Computed values

Formula	Symmetry	System	Theory	Remark	Result
IrCoGa2	P4/mmm, #123	(110) surface plane, 6.3 Å film	r²SCAN	-	surface energy per unit area 1.49 J m-2
Cd2HgTe3	Pmn21, #31	(100) surface plane, 6.9 Å film	HISS	doubtful: it includes the strain energy of another functional's geometry	surface energy per unit area 0.26 J m-2
CrB-type NiB	-	Li-on-Ni substitution, 1 in 12	r2SCAN+rVV10	-	mean density of states in a window of roughly ±0.4 eV centred on E_F 0.299 states/eV per atom
WIr2Al	P4/mmm, #123	-	PBEsol	-	mean density of states in a window of roughly ±0.2 eV centred on E_F 0.232 states/eV per atom; Fermi-surface average of v_F 8.333 10⁵ m/s; modulus of rigidity (Hill average) 175.8 GPa; Young's modulus E in the Hill approximation 440.7 GPa; C11 591.1 GPa; C12 128.1 GPa
LaRh2Zn5	Immm, #71	Ga-on-Zn substitution (9-fold site), 1 in 20	PBEsol	-	mean density of states in a window of roughly ±0.4 eV centred on E_F 0.468 states/eV per atom
Sr3InAlSi2	Imm2	(010) surface, 11.9 Å film	r2SCAN+SOC	-	work function φ 3.36 eV
AlGa3As3Sb	Cm, #8	-	r²SCAN	-	m_e* 0.08 m₀
FePdNi4	C2/m, #12	-	PBEsol+DMFT	-	largest screened d-shell local moment in the paramagnetic phase 2.608 Bohr magnetons; maximum instantaneous local moment of a d shell 2.811 Bohr magnetons
In6AlAs6Sb	R3m, #160	-	HSE12	-	calculated electronic gap between occupied and empty levels 0.065 eV
Pt6Zn2Pb3Sb	Pm, #6	-	PBEsol	-	polycrystalline longitudinal sound velocity 3.390 km s⁻¹; isotropic aggregate V_S 1.563 km s⁻¹; θ_D from the mean sound velocity 194.8 K
Zr4CoP	P4/mcc, #124	Rh-on-Co substitution, 1 in 4	LAK	doubtful: it includes the strain energy of another functional's geometry	substitution energy E_sub -1.53 eV
BaGeAs2O8	C2/m, #12	neutral missing O atom (site 3 of 3), 36-atom cell	DD-r2SCANH	-	calculated largest energy gap near the Fermi level 5.619 eV; calculated electronic gap between occupied and empty levels 5.619 eV
La2CrO6	C2/c, #15	(001) surface plane, 8.0 Å film	PBEsol	-	ionisation energy 5.08 eV
clinopyroxene CaFeGe2O6	-	-	MACE-MPA-0 (machine-learned potential)	-	lowest zone-center optical phonon frequency (negative if imaginary) 70.70 cm^-1
CuGaAl	P4/nmm, #129	(100) surface plane, 16.3 Å film	BEEF-vdW	doubtful: it includes the strain energy of another functional's geometry	surface energy per unit area 1.05 J m-2
CaAg3In	I4mm, #107	(100) surface plane, 10.3 Å film	r²SCAN	-	mean density of states in a window of roughly ±0.2 eV centred on E_F 0.492 states/eV per atom
Nb5C2	C2/c, #15	-	HSE06	-	calculated band gap E_g 0.00 eV
Ba3Mg6Pt3Ag2Au	Fmm2, #42	-	HSEsol	doubtful: it includes the strain energy of another functional's geometry	formation energy referenced to the I4mm phases of BaMg2PtAu and BaMg2PtAg 0.139 meV atom⁻¹
Chevrel-phase YMo6S8	R-3, #148	neutral Y antisite on the Mo site, 30-atom cell	HSE06	doubtful: the average over energy may be far from the value at the Fermi level itself, and can even change the other way	mean density of states in a window of roughly ±0.4 eV centred on E_F 0.133 states/eV per atom
ZrTeSe4	P2/m	-	r2SCAN+rVV10	-	onset of the high-absorption region (α ≥ 10/μm) 1.385 eV; reflectivity R(λ = 589 nm) 44.63 %; index of refraction at 589 nm 3.492; imaginary refractive index (589 nm) 2.247; index of refraction at 193 nm 1.094; imaginary refractive index (193 nm) 1.631
MgSc2Sn2	P4/mbm	neutral Sc-on-Sn antisite, 30-atom cell	r²SCAN	-	mean radial displacement of the defect's first coordination shell (positive outward) 0.042 angstrom; maximum host-atom displacement Δr_max 0.156 angstrom
MgZnSi2P4	I-4, #82	-	DD-RSH-CAM	-	calculated band gap E_g 2.00 eV
Ga5AlN6	C222, #21	neutral missing N atom (next to 1 Al and 3 Ga), 24-atom cell, from the pure elements	r²SCAN	-	defect formation enthalpy ΔH_f 4.52 eV
HgZn2S2Te	Imm2	-	HISS+SOC	-	calculated min. direct gap 1.315 eV
FeNi5W2	I4/mmm, #139	-	r²SCAN	doubtful: the cell and its end members may not have kept one structure	formation energy referenced to the Pm-3m phases of Fe3W and Ni3W -23.95 meV atom⁻¹
TaNi2Te2	Pnma, #62	free-standing 2D crystal, 2 layers	rVV10	-	cleavage energy E_cl 0.48 J m-2
RuSeTe	P21/c, #14	(001) surface plane, 12.3 Å film	MGGAC	-	ionisation energy 5.15 eV
In2Se	Cmcm, #63	(001) surface plane, 15.0 Å film	LDA	doubtful: it includes the strain energy of another functional's geometry	surface energy per unit area 0.31 J m-2
Mn5Fe2Ni3	P4/mmm	(110) surface, 8.1 Å film	PBEsol	doubtful	work function φ 4.74 eV
Mg5Cu	P-62m, #189	(10-10) surface plane, 9.2 Å film	TM	doubtful: it includes the strain energy of another functional's geometry	surface energy per unit area 1.03 J m-2
CsSnSb	P63mc, #186	(11-20) surface plane, 9.0 Å film	HSE06	-	calculated min. direct gap 0.972 eV
Ca2CuF8	C2/m, #12	(100) surface plane, 13.3 Å film	PBEsol+D3(BJ)	-	work function φ 6.66 eV